Computed values

Compound  Space group  System  Theory  Remark  Result
MoOs3  Pmmn  +1.5% biaxial strain in the (100) plane  PET-OMAD-S (machine-learned potential)  -  volume 14 Å³/atom
PtCu6In  P-6m2  at 2.5 GPa  BEEF-vdW  -  D(E) averaged from about 0.2 eV below to about 0.2 eV above EF 0.342 states/eV per atom
MnB4  Immm  +4.5% shear strain between [001] and [100]  WC  -  net spin moment 0.1 μ_B/atom
ordered InP₀.₅Sb₀.₅  Pmc2₁, No. 26  -  HLE17  -  computed band-gap energy 0.0 eV
Ni₂AuCuCo  P4mm, No. 99  +0.8% (001) biaxial strain  HSE06  -  D(E) averaged from about 0.2 eV below to about 0.2 eV above EF 0.261 states/eV per atom; near-EF spin polarization -9.27 %; maximum spin magnetic moment on a single atom 1.960 μB
Hf3PtSe8  P-1  P-1 order  HSE06+D3(BJ)  doubtful: it includes the strain energy of another functional's geometry  energy relative to the C2/m ordering 30.04 meV/atom
ZnAu₃V₂  P4/mmm, No. 123  -  PET-OMat-S (machine-learned potential)  not the ground state  elastic constant C44 66.71 GPa; polycrystalline Poisson's ratio ν (Hill average) 0.345; polycrystalline longitudinal elastic wave velocity vl 3.739 km/s; transverse elastic wave velocity in the polycrystal 1.820 km/s; Debye temperature ΘD from the average sound velocity 241.6 K
Mn₃NaO₆  C2/m, No. 12  -  LDA+U  -  maximum spin magnetic moment on a single atom 3.391 μB
TaRuPd4  F-43m  on the lattice of TaRuNi4  LAK  -  D(E) averaged from about 0.2 eV below to about 0.2 eV above EF 0.744 states/eV per atom
CdSiAs₂  Amm2, No. 38  -  PBEsol+D3(BJ)  -  D(E) averaged from about 0.4 eV below to about 0.4 eV above EF 0.260 states/eV per atom
Ga₂CoZr  Cmcm, No. 63  -  vdW-DF2  -  D(E) averaged from about 0.2 eV below to about 0.2 eV above EF 0.597 states/eV per atom
orthorhombic AgCNS  -  +3% (001) biaxial strain  PET-OMat-S (machine-learned potential)  -  elastic strain energy 2.894 meV/atom; avg. in-plane stress (+ = tension) 0.783 GPa